Calculated properties

| Crystal | Symmetry | Functional | HSE06 rms displacement of Mg along one axis at 298 K [Å] | Mg phonon band center from HSE06 [cm⁻¹] |
|---|---|---|---|---|
| MgPt3O6 | C2/m, No. 12 | harmonic phonons in HSE06 (as a correction to r2SCAN's) | 0.077 | 341 |